Calculated properties

Calculations on a freestanding 0.41-nm-thick (112̄0)-oriented thin film of Ru in P6₃/mmc, hexagonal (3 atomic layers) with r2SCAN (remark: magnetic here, unlike the bulk, perhaps spuriously; functionals differ widely on its moments) yield a DOS at EF of 0.711 states/(eV atom).
Calculations on a free-standing [111] NW (diameter 0.56 nm) of Co in Fm3̄m, cubic (14 atoms per repeat) with RPBE on rescaled PBEsol geometries (remark: a lower magnetic state may have been missed) yield a DOS at EF of 1.41 states/(eV atom).